First-principles data

According to HSE06, Bi2MgHfO6 in P21/c has a calculated band gap E_g of 4.09 eV. At the HSE06 level, CoCr4MgO8 in F-43m shows a calculated band gap E_g of 4.40 eV. According to HSE06, CsSmTe2 in R-3m (remark: 4f levels left out) has a calculated band gap E_g of 1.86 eV. At the HSE06 level, MgZnTe2 in Cm shows a calculated band gap E_g of 2.53 eV. According to HSE06, CsF6K5 in C2/m has a calculated band gap E_g of 7.89 eV. According to HSE06, K2Cu3PdF12 in C2 has a calculated band gap E_g of 3.17 eV. According to HSE06, Br4F2K2Ti in C2/m has a calculated band gap E_g of 2.46 eV. According to r²SCAN+rVV10, CCl5Pr3 in C2/c (remark: 4f levels left out) has a calculated band gap E_g of 2.55 eV.